First-principles data

Calculations on Ta substituting for Sr in SrCa2Ga2 (I4/mmm) (1 in 5) with r²SCAN+SOC yield a density of electronic states g(E) within roughly 0.4 eV on either side of the Fermi level of 0.695 states/eV per atom.
With r²SCAN, we obtain for neutral V_Al (site 1 of 3) in Ba2Ag3Al4Sn (P-4m2, #115) (supercell of 30 atoms) a density of electronic states g(E) within roughly 0.4 eV on either side of the Fermi level of 0.510 states/eV per atom.
Calculations on Li substituting for Mg in CaMgLaAg (P4mm) (1 in 8) with HSE06 yield a density of electronic states g(E) within roughly 0.4 eV on either side of the Fermi level of 0.691 states/eV per atom.
With r²SCAN, we obtain for a neutral C vacancy (site 1 of 4) in Ge3SiC4 (Pm) (32-atom cell) a density of electronic states g(E) within roughly 0.4 eV on either side of the Fermi level of 0.260 states/eV per atom.
Calculations on Ru5Ir2Ni3 (P3m1, #156) with OFR2 yield a density of electronic states g(E) within roughly 0.4 eV on either side of the Fermi level of 1.137 states/eV per atom, a near-EF spin polarization of -19.42 % and a highest spin magnetic moment among all atomic sites of 0.626 μB.
With HSE06, we obtain for Cu_Mn (site 2 of 4) in Nb3WMn8 (P3m1, #156) (1 out of 24) a density of electronic states g(E) within roughly 0.4 eV on either side of the Fermi level of 0.699 states/eV per atom.
Calculations on neutral Mo_Al (next to 4 Al, 2 Mo and 6 Ti) in Ti4MoAl3 (Cm, #8) (supercell of 32 atoms) with vdW-DF2 yield a density of electronic states g(E) within roughly 0.4 eV on either side of the Fermi level of 0.907 states/eV per atom.
With HSE06, we obtain for Sn_Al (next to 4 Rh and 4 Ru) in Ru3RhAl4 (P4/mmm, #123) (1 out of 16) (remark: doubtful) a density of electronic states g(E) within roughly 0.4 eV on either side of the Fermi level of 0.405 states/eV per atom.